Calculated properties

Formula; expt.; Functional; Remark; Result
P63/mmc Cr2AlC(0001) on R3m InSe(0001); -; r2SCAN+rVV10 with HSE06 band edges; this method failed a lab check: a barrier's change between two metals on one substrate; "electron barrier 0.730 eV; hole barrier 0.394 eV"
P4₁32 Ta₃Al₂C(100) contact to R3̄m RbNdS₂(0001); -; r2SCAN+rVV10 with HSE06 band edges; "this method failed a lab check: a barrier's change between two metals on one substrate; 4f levels left out"; "electron barrier 1.60 eV; hole barrier 1.48 eV"
Fm3̄m niobium nitride (100) contact to P6₃/mmc gallium(II) sulfide (0001); -; r2SCAN+rVV10 with HSE06 band edges; this method failed a lab check: a barrier's change between two metals on one substrate; "electron barrier 0.215 eV; hole barrier 2.06 eV"
Fm3̄m thorium monoselenide (100) contact to P4/nmm barium hydride chloride (001); -; r2SCAN+rVV10 with HSE06 band edges; this method failed a lab check: a barrier's change between two metals on one substrate; "electron barrier 0.498 eV; hole barrier 3.94 eV"
Pnma dicobalt silicide (100) contact to R3m indium monoselenide (0001), coincidence cell 2; -; r2SCAN+rVV10 with HSE06 band edges; this method failed a lab check: a barrier's change between two metals on one substrate; "electron barrier 0.161 eV; hole barrier 0.963 eV"
Pm3̄m LuPd(110) contact to Pnma strontium stannate (001); -; r2SCAN+rVV10 with HSE06 band edges; this method failed a lab check: a barrier's change between two metals on one substrate; "electron barrier -0.208 eV; hole barrier 3.78 eV"
P6₃/mmc rhenium(0001) contact to Cmc2₁ disilicon dinitride oxide (100); -; r2SCAN+rVV10 with HSE06 band edges; this method failed a lab check: a barrier's change between two metals on one substrate; "electron barrier 3.80 eV; hole barrier 2.85 eV"
Pnma dicobalt silicide (001) contact to Pnma lanthanum yttrium oxide (001); -; r2SCAN+rVV10 with HSE06 band edges; this method failed a lab check: a barrier's change between two metals on one substrate; "electron barrier 2.74 eV; hole barrier 3.61 eV"
gallium nitride with an a-Ga₀.₈Y₀.₂O₁.₅ overlayer; -; r2SCAN with hybrid band edges; "a learned potential made the glass; this method failed a lab check: barrier for electrons"; electron barrier 0.724 eV
P6₃/mmc magnesium(0001) contact to P6₃cm yttrium indium oxide (112̄0); -; r2SCAN+rVV10 with HSE06 band edges; this method failed a lab check: a barrier's change between two metals on one substrate; "electron barrier -0.0429 eV; hole barrier 3.62 eV"
Pm3̄n Nb₃Au(110) contact to Pnma sodium pentasulfide (011), coincidence cell 2; -; r2SCAN+rVV10 with HSE06 band edges; this method failed a lab check: a barrier's change between two metals on one substrate; "electron barrier 1.94 eV; hole barrier 0.838 eV"
P63/mmc AuSn(10-11) on I4/mmm CaO2(001); -; r2SCAN+rVV10 with HSE06 band edges; this method failed a lab check: a barrier's change between two metals on one substrate; "electron barrier 2.57 eV; hole barrier 2.54 eV"
zirconium on top of silicon(110); Zr on Si: Schottky barrier for electrons = 0.55 eV (n-type Si, contact is silicide formed by reaction of the metal), Schottky barrier for holes = 0.55 eV ((111) face, p-type, polycrystalline contact, photoresponse); r2SCAN with HSE06 band edges; -; "electron barrier 0.451 eV; hole barrier 0.668 eV"
P6/mmm tantalum diboride (101̄2) contact to P4₂/mnm iron trigallide (001); -; r2SCAN+rVV10 with HSE06 band edges; this method failed a lab check: a barrier's change between two metals on one substrate; "electron barrier 0.576 eV; hole barrier 0.345 eV"
nickel germanide on top of InGaAs₂(001); -; r2SCAN with HSE06 band edges; "this method failed a lab check: a barrier's change between two contacts on one III–V crystal; this method failed a lab check: a barrier's change between two nitrides or other such compounds on Si or Ge"; "electron barrier -0.0823 eV; hole barrier 0.601 eV"
Fm3̄m copper(100) contact to Cmc2₁ strontium bismuth tantalate (100); -; r2SCAN+rVV10 with HSE06 band edges; this method failed a lab check: a barrier's change between two metals on one substrate; "electron barrier 0.734 eV; hole barrier 3.00 eV"